Computed values

HSE06 (partly with r2SCAN force constants) + T-matrix and Boltzmann transport gives Pd on C's site in C in Fd-3m (charge +2, no free-carrier scattering, 1e20 defects/cm³) (remark: the same calculation in r2SCAN missed its lab check on dopants that give free carriers; from a small supercell, whose images affect the defect strongly) a lattice thermal conductivity κL at 200 K of 772 W m-1 K-1, a lattice thermal conductivity κL at 400 K of 535 W m-1 K-1 and a lattice thermal conductivity κL at 600 K of 470 W m-1 K-1.
r2SCAN + T-matrix and Boltzmann transport predicts that the Ga vacancy in β-gallium oxide (octahedral Ga site, -3 charge state, free-carrier scattering neglected, defect concentration 1×10²⁰ cm⁻³, directionally averaged) (remark: this method missed its lab check on dopants that give free carriers; the defect's scattering is probably a little low; a lower structure may have been missed; this charge state may not be the stable one) has a lattice thermal conductivity κL at 200 K of 19.9 W m-1 K-1, a lattice thermal conductivity κL at 400 K of 10.6 W m-1 K-1 and a lattice thermal conductivity κL at 600 K of 7.37 W m-1 K-1.
PBEsol (partly with r2SCAN force constants) + T-matrix and Boltzmann transport gives Co_Si in 4H-silicon carbide in No. 186 (polytype 4H, site Si_h, q = +1, N_def = 1E20 cm^-3, carrier scattering excluded, direction-averaged) (remark: the same calculation in r2SCAN missed its lab check on dopants that give free carriers; the defect's scattering is probably a little low; from a small supercell, whose images affect the defect strongly) a lattice thermal conductivity κL at 200 K of 395 W m-1 K-1, a lattice thermal conductivity κL at 400 K of 158 W m-1 K-1 and a lattice thermal conductivity κL at 600 K of 104 W m-1 K-1.
r2SCAN + T-matrix and Boltzmann transport gives Niᵢ in c-boron nitride (charge state 0, 1×10²⁰ defects per cm³) (remark: this method missed its lab check; rough, as a distortion around the defect is nearly unstable) a lattice thermal conductivity κL at 200 K of 182 W m-1 K-1, a lattice thermal conductivity κL at 400 K of 190 W m-1 K-1 and a lattice thermal conductivity κL at 600 K of 183 W m-1 K-1.